Calculated properties

cubic CdS(100)/InP(100) interface, coincidence cell 2 by r2SCAN+rVV10 -> valence band lineup (CdS measured from InP) -0.50 eV [measured: the interface of InP with CdS: valence band offset 0.77 eV (InP's edge is the higher, (110) face, crystalline CdS on InP(110), photoemission)]
R-3c Ga2O3(01-12) on Pnna GeAsSe(001) by r2SCAN+rVV10 with HSE06 band edges -> valence band lineup (Ga₂O₃ measured from GeAsSe) -1.16 eV, conduction band lineup (Ga₂O₃ measured from GeAsSe) 1.20 eV
CdTe(110)/Lu₂Si₂O₇(010) interface by r2SCAN+rVV10 with HSE06 band edges -> valence band lineup (CdTe measured from Lu₂Si₂O₇) 2.97 eV, conduction band lineup (CdTe measured from Lu₂Si₂O₇) -2.46 eV
ZnGeP₂(110)/AgAlS₂(110) interface by r2SCAN+rVV10 (remark: this method missed its lab check) -> valence band lineup (ZnGeP₂ measured from AgAlS₂) 0.78 eV, conduction band lineup (ZnGeP₂ measured from AgAlS₂) -0.34 eV